Al₂Ga₄Te₃S₃ in Cm, monoclinic by DFT (LDA) → ΔH_f -0.56 eV/atom